Calculated properties

Crystal & Symmetry & System & Functional & Result \\
\hline
ordered In$_{0.75}$Al$_{0.25}$As & R3m, #160 & uniaxial strain ε = +2.4% along [11-20] & r²SCAN & min. optical phonon freq. at Γ (imag. as negative) 37.86 cm⁻¹ \\
I4 Li1 Na2 Tl1 & Cmmm, #65 & - & LDA & ε(0) 12 \\